GGA-PBEsol predicts that PdSnZr(010) (Pnma) (6.8 Å film) has a mean distance to the nearest neighbour of 2.742 Å, a distance between the film's outermost nuclei of 5.009 Å and a shortest distance between two atoms of 2.611 Å.

r²SCAN gives OTi₃Zn₂(001) (P4₁32) (5.1 Å film) a mean distance to the nearest neighbour of 2.154 Å, a distance between the film's outermost nuclei of 4.332 Å and a shortest distance between two atoms of 1.929 Å.

r²SCAN predicts that Ga₂La₅(001) (C2/c) (8.7 Å film) has a mean distance to the nearest neighbour of 3.072 Å, a distance between the film's outermost nuclei of 7.145 Å and a shortest distance between two atoms of 2.951 Å.

HSE06 gives the (001) surface of YScO3 (Pnma) (10.8 Å film) a mean distance to the nearest neighbour of 2.091 Å, a distance between the film's outermost nuclei of 9.688 Å and a shortest distance between two atoms of 1.996 Å.

r²SCAN gives Ag₂F₅Zn(001) (Cmcm) (10.6 Å film) a mean distance to the nearest neighbour of 2.051 Å, a distance between the film's outermost nuclei of 8.747 Å and a shortest distance between two atoms of 1.926 Å.

GGA-PBEsol predicts that a (100) film of CaScSe2 (about 8 Å thick ({110} on the underlying cubic axes), with Mg for the outermost Ca) has a mean distance to the nearest neighbour of 2.596 Å, a height between the outermost atoms of 6.478 Å and a distance from a replaced site to the nearest atom of the rest of the film of 2.529 Å.

r2SCAN+D3(BJ) predicts that a sheet of HfZrS2Se2 (C2/m) (2 layers) has a mean distance to the nearest neighbour of 2.585 Å, a height between the outermost atoms of 9.268 Å and a mean spacing of the layers of 6.100 Å.

GGA-PBEsol gives BaGa₂LaPd₂(112̄0) (P3̄m1) (6.8 Å film) a mean distance to the nearest neighbour of 2.728 Å, a distance between the film's outermost nuclei of 5.234 Å and a shortest distance between two atoms of 2.540 Å.

r²SCAN predicts that Mg₅PtRh₄(110) (P4/mmm) (8.7 Å film) has a mean distance to the nearest neighbour of 2.648 Å, a distance between the film's outermost nuclei of 6.894 Å and a shortest distance between two atoms of 2.611 Å.

HSE06 predicts that Cd₂Cl₈K₂Pd (C2/m) (remark: doubtful: two programs disagree under PBEsol) has a mean distance to the nearest neighbour of 2.499 Å and a lattice constant a of 11.71 Å.

r²SCAN gives La₃NiPd₂Sn₃(101̄0) (P6̄2m) (13.1 Å film) a mean distance to the nearest neighbour of 2.868 Å, a distance between the film's outermost nuclei of 11.76 Å and a shortest distance between two atoms of 2.720 Å.

r²SCAN gives Au₂BaGa₂Hf(112̄0) (P6̄m2) (8.9 Å film) a mean distance to the nearest neighbour of 2.764 Å, a distance between the film's outermost nuclei of 7.376 Å and a shortest distance between two atoms of 2.519 Å.

r²SCAN gives AgBGeO₄(100) (I4̄) (9.7 Å film) a mean distance to the nearest neighbour of 1.624 Å, a distance between the film's outermost nuclei of 12.45 Å and a shortest distance between two atoms of 1.325 Å.

GGA-PBEsol gives AgAuCuSn(112̄0) (P3m1) (8.4 Å film) a mean distance to the nearest neighbour of 2.568 Å, a distance between the film's outermost nuclei of 6.368 Å and a shortest distance between two atoms of 2.521 Å.

r²SCAN predicts that AlBInSb₃(010) (Cm) (4.2 Å film) has a mean distance to the nearest neighbour of 2.391 Å, a distance between the film's outermost nuclei of 2.758 Å and a shortest distance between two atoms of 2.209 Å.

r²SCAN gives Cu₂RuY₈(110) (C2/m) (9.6 Å film) a mean distance to the nearest neighbour of 2.761 Å, a distance between the film's outermost nuclei of 9.113 Å and a shortest distance between two atoms of 2.628 Å.

GGA-PBEsol predicts that MnTiV₂(100) (Immm) (7.3 Å film) has a mean distance to the nearest neighbour of 2.454 Å, a distance between the film's outermost nuclei of 5.853 Å and a shortest distance between two atoms of 2.376 Å.

r²SCAN predicts that BaO₆RhTe(112̄0) (P312) (10.5 Å film) has a mean distance to the nearest neighbour of 1.964 Å, a distance between the film's outermost nuclei of 10.34 Å and a shortest distance between two atoms of 1.738 Å.

GGA-PBEsol predicts that CoNi₄Pt₅(110) (P4/mmm) (7.6 Å film) has a mean distance to the nearest neighbour of 2.545 Å, a distance between the film's outermost nuclei of 5.635 Å and a shortest distance between two atoms of 2.514 Å.

GGA-PBEsol predicts that a (110) film of CuGd (about 12 Å thick, with Ag for the outermost Cu) has a mean distance to the nearest neighbour of 2.938 Å, a height between the outermost atoms of 10.06 Å and a distance from a replaced site to the nearest atom of the rest of the film of 2.970 Å.

r²SCAN predicts that AsClCu₂(112̄0) (P3m1) (10.0 Å film) has a mean distance to the nearest neighbour of 2.284 Å, a distance between the film's outermost nuclei of 10.72 Å and a shortest distance between two atoms of 2.153 Å.

HSE06+D3 predicts that a sheet of PS₃Zn (R3̄) (1 layer) has a mean distance to the nearest neighbour of 2.127 Å, a height between the outermost atoms of 3.205 Å and a lattice constant a of 5.952 Å.

r²SCAN predicts that C₂TiZr(112̄0) (R3̄m) (8.0 Å film) has a mean distance to the nearest neighbour of 2.151 Å, a distance between the film's outermost nuclei of 6.348 Å and a shortest distance between two atoms of 2.047 Å.

r²SCAN gives Co₂IrNi(112̄0) (P6̄m2) (5.2 Å film) a mean distance to the nearest neighbour of 2.416 Å, a distance between the film's outermost nuclei of 3.922 Å and a shortest distance between two atoms of 2.369 Å.

r²SCAN gives Mo₂Nb(110) (I4/mmm) (11.2 Å film) a mean distance to the nearest neighbour of 2.683 Å, a distance between the film's outermost nuclei of 9.045 Å and a shortest distance between two atoms of 2.626 Å.

HSE06 predicts that the (110) surface of Ba2CaWO6 (Fm-3m) (5.9 Å film) has a mean distance to the nearest neighbour of 2.089 Å, a distance between the film's outermost nuclei of 5.059 Å and a shortest distance between two atoms of 1.791 Å.

HSE06 gives CaI₄Li₂(110) (C2/m) (8.6 Å film) a mean distance to the nearest neighbour of 2.749 Å, a distance between the film's outermost nuclei of 8.141 Å and a shortest distance between two atoms of 2.622 Å.

r²SCAN predicts that F₆MoNa(001) (Fm3̄m) (12.6 Å film) has a mean distance to the nearest neighbour of 1.923 Å, a distance between the film's outermost nuclei of 12.14 Å and a shortest distance between two atoms of 1.824 Å.

r2SCAN+rVV10 predicts that a sheet of F₆FeY (C2/m) (1 layer) has a mean distance to the nearest neighbour of 1.967 Å, a height between the outermost atoms of 2.553 Å and a lattice constant a of 6.504 Å.

r²SCAN gives the (100) surface of CaPdBi (Pnma) (7.4 Å film) a mean distance to the nearest neighbour of 2.762 Å, a distance between the film's outermost nuclei of 7.141 Å and a shortest distance between two atoms of 2.709 Å.

r²SCAN gives Al₂MoN₂Zr₃(112̄0) (P3m1) (7.9 Å film) a mean distance to the nearest neighbour of 2.259 Å, a distance between the film's outermost nuclei of 6.553 Å and a shortest distance between two atoms of 1.991 Å.

r²SCAN gives CoCr₂Te₄(110) (C2/m) (11.2 Å film) a mean distance to the nearest neighbour of 2.639 Å, a distance between the film's outermost nuclei of 10.36 Å and a shortest distance between two atoms of 2.572 Å.